RPBE//r2SCAN+rVV10 gives the reaction N-SiH(NMe2)2* + N → N-Si(NMe2)2* + NH (hydrogen abstraction by a radical; following N-H* + SiH(NMe2)3 → N-SiH(NMe2)2* + HNMe2; the grafted Si is bonded to one NH of the surface) on β-Si3N4(0001) with 6.0 NH2 and 6.0 NH per nm² (1.50 nm² cell) (remark: not checked against measurements) an energy barrier relative to the adsorbed reactants of 0.27 eV, a transition-state energy relative to the separated reactants of 0.31 eV, a reverse activation energy relative to the adsorbed products of 0.22 eV and an overall barrier for reaction and desorption, taken as the largest uphill energy difference from any earlier to any later state of 0.31 eV.
RPBE//r2SCAN+rVV10 predicts that the reaction AlCl3(g) → AlCl2* + Cl* (dissociative adsorption; the two halves go to the two atoms of one dimer) at whichever two nearby dimer atoms give the lowest path (bare Si and bare Si) on clean Si(001)-(2×1) surface (computational cell spanning 2.36 nm^2) (remark: r2SCAN+rVV10 missed its lab check on barriers; the saddle may be that of another motion) has an energy barrier relative to the adsorbed reactants of 0.01 eV, a transition-state energy relative to the separated reactants of -1.20 eV and a barrier ΔE‡ to the back reaction of 0.00 eV.
RPBE//r2SCAN+rVV10 gives the reaction O-WCl4* + H2 → O-WHCl3* + HCl (co-reactant's ligand exchange; following O-H* + WCl5 → O-WCl4* + HCl; the grafted W is bonded to one O and one OH of the surface) on α-cristobalite SiO2(101) with 4.9 single silanols per nm² (1.63 nm² cell) (remark: r2SCAN+rVV10 missed its lab check on barriers) an activation barrier relative to the adsorbed state of 0.85 eV, a transition-state energy relative to the separated reactants of 0.87 eV, a reverse activation energy from the adsorbed products of 0.19 eV and an energetic span of the reaction path, desorption included (largest rise from any state to a later one) of 0.87 eV.
HSE06-D3(BJ)//r2SCAN+rVV10 gives the etch step (*Si)GeF3 + *Ge-F → *Si + *Ge + GeF4(g) (GeF4 leaving, with a neighbour's F; once the site has reacted with 2 F2) on (2×1) Si₀.₅Ge₀.₅(100) with one fluorine atom chemisorbed on each atom of the surface dimers (at the Ge that starts bonded to F at 1.70, F at 1.76, F at 1.76, F at 2.27 and Si at 2.37 Å, whose 2.37 Å bond breaks, 1.22 nm² cell) (remark: r2SCAN+rVV10 missed its lab check on barriers; a higher saddle may lie on the way; one random arrangement of the alloy; the saddle covers only a later part of the step) an activation barrier of 1.64 eV and an overall reaction barrier, taken as the greatest climb from any state to a later one on the energy profile including desorption of 1.64 eV.
HSE06-D3(BJ)//r2SCAN+rVV10 with a CCSD(T) cluster correction predicts that the etch step (*Ge)2(*GeBr)GeBr + NH3(g) → (*Ge)2(*GeBr)Ge(NH2) + HBr(g) (NH3 replacing Br) on bromine-passivated Ge(100)-2×1 surface with one bromine atom on each dimer atom (lateral cell size: 1.28 nm²) (remark: r2SCAN+rVV10 missed its lab check on barriers; a higher saddle may lie on the way; no saddle was found) has an activation barrier relative to the adsorbed reactants of 0.89 eV and an overall reaction barrier, taken as the greatest climb from any state to a later one on the energy profile including desorption of 0.89 eV.
RPBE//r2SCAN+rVV10 gives the reaction O-H* + Si2Cl6 → O-Si(SiCl3)Cl2* + HCl (first ligand exchange; SiCl3 = trichlorosilyl) on chlorinated α-Al2O3(0001), with 5.1 terminal Cl and 5.1 bridging OH per nm² (1.37 nm² cell) (remark: r2SCAN+rVV10 missed its lab check on barriers) an energy barrier relative to the adsorbed reactants of 4.15 eV, a transition-state energy relative to the separated reactants of 4.45 eV, a reverse activation energy relative to the adsorbed products of 0.89 eV and an overall barrier for reaction and desorption, taken as the largest uphill energy difference from any earlier to any later state of 4.45 eV.